Ti2PtS3Se3 (space group P3m1), at the lattice parameters of Sn2PtS3Se3 by r2SCAN+D3(BJ) (remark: without LO-TO splitting) -> highest phonon wavenumber at q = 0 (without LO–TO splitting) 316 cm^-1